Compound & Symmetry & System & Theory & Remark & Result \\
\hline
Sn$_{3}$S & R-3c, no. 167 & - & PBEsol & - & formation enthalpy -0.06 eV per atom \\
half-Heusler HfPtPb & - & - & RPA@r2SCAN & - & formation enthalpy -0.72 eV per atom \\
Cu2GaTlS4 & I-42m & - & MVS & - & conduction-band effective mass 0.10 m₀ \\
ScZr5 & P-62m & - & HSE06 & - & elastic tensor component C$_{33}$ 169.8 GPa; elastic tensor component C$_{44}$ 52.14 GPa; isotropic Poisson ratio (VRH) 0.247; speed of sound (longitudinal, polycrystalline) 5.310 km/s; isotropic aggregate V$_{S}$ 3.076 km/s; Debye temperature from elastic constants 354.4 K \\
Pd$_{5}$Ag$_{3}$ & Cmmm, no. 65 & - & EAM (force field) & - & lowest optical-branch frequency at the BZ center (negative for an imaginary mode) 79.28 cm-1 \\
Hg$_{4}$Be$_{3}$Se$_{2}$Te$_{5}$ & R3m, no. 160 & - & HSE06 & - & conduction-band effective mass 0.07 m₀ \\
Ta$_{3}$InB & Pm-3m, no. 221 & - & optPBE-vdW & - & mean atomic volume 17.2 Å³ per atom \\
MgZnS2 & P3m1 & +2% uniaxial strain along [1-100] & PBEsol & without LO-TO splitting & highest optical phonon frequency at Γ 364 cm-1 \\